Calculated properties

Compound, System, Functional, Remark, Vacuum level (VL) offset of the +P face with respect to the −P face [eV], "Change in ionization potential relative to the bare film (from the bulk VBM, averaged over both surfaces) [eV]"
unsupported 5-cation-layer (111) slab cleaved from ferroelectric o-HfO₂ (Pca21), "polar axis c, in-plane lattice relaxed, with areas as cut, with 1 × (OH⁻ added on the positive face and H⁺ added on the negative face) per 45 Å² cell", r²SCAN+rVV10, not checked against measurements; sensitive to the arrangement of H, 0.04, -0.77
unsupported 3-cation-layer (111) slab cleaved from ferroelectric o-ZrO₂ (Pca21), "P along [001], double-sided H₂O adsorption (4 per face) with 1 H⁺ removed at P+ and re-adsorbed at P−, all per 46 Å² cell", HSE06 on r²SCAN+rVV10 geometries, not checked against measurements; some molecules are loosely bound and turn easily; sensitive to the arrangement of H, 0.64, -1.47
a free-standing (100) film of 8 cation layers cut from polar orthorhombic (Pca21) Hf0.5Zr0.5O2, "polar axis c, Hf and Zr in alternate planes, with 2 H2O taken up on each face per 26 Å² cell", r²SCAN+rVV10, not checked against measurements; sensitive to the arrangement of H, -0.43, -1.65